DFT results

crystal; system; functional; remark; adsorption energy per NH3 relative to the bare film (negative if favorable) [eV]
a free-standing (001) film of 6 cation layers cut from tetragonal (P42/nmc) Hf0.5Zr0.5O2; indexed on a 3.6 × 3.6 × 5.2 Å cell, Hf and Zr in alternate planes, with 2 NH3 taken up on each face per 26 Å² cell; PBEsol on r2SCAN+rVV10 geometries; "not checked against measurements; the bare film is only metastable; it may have no barrier to the lower form; only metastable"; -0.769